Calculated properties

When polar orthorhombic (Pca21) ZrO2 with Ba on 3.12% of the cation sites and compensating vacancies on 1.56% of the O sites ((111) film at -2% biaxial strain, one quasi-random Zr31BaO63 cell, uniform polarization reversal through the tetragonal structure) is calculated with HSE06 on r2SCAN+rVV10 geometries (remark: not checked against measurements; the tetragonal structure is distorted; the reversed state isn't stable), the ΔE‡ to reach the t phase is 30.8 meV per formula unit.